Simulation summary

With DFT (PBEsol), we obtain for RbKS5 [Cm] (on the lattice of RbKSe5) (remark: without LO-TO splitting) a highest Γ-point phonon frequency of 488 cm^-1.

With PET-OMat-S (machine-learned potential), we obtain for Mo2NiRh [Cmmm] (remark: without LO-TO splitting) a highest Γ-point phonon frequency of 233 cm^-1.

Calculations on GeSi5C5Sn [P3m1] (+1.6% (0001) biaxial strain) with GFN1-xTB (tight binding) (remark: without LO-TO splitting) yield a highest Γ-point phonon frequency of 829 cm^-1.

With rVV10, we obtain for PtSnTe3S [P3m1] (under uniaxial strain of +1% in the [11-20] direction) (remark: without LO-TO splitting) a highest Γ-point phonon frequency of 207 cm^-1.